DFT results

PET-MAD-S 1.6 (machine-learned potential) gives an In atom occupying a Si lattice site in A15 trichromium silicide (on 1 of 8 sublattice sites) a substitutional energy of 3.48 eV.